| formula | symmetry | method | intrinsic coercive field [MV/cm] |
|---|---|---|---|
| BaVF4 | Cmc21 | a switching path (energies and Berry phases in r²SCAN+U) | 41.1 |
| AlN | - | a switching path (energies and Berry phases in r²SCAN) | 37.7 |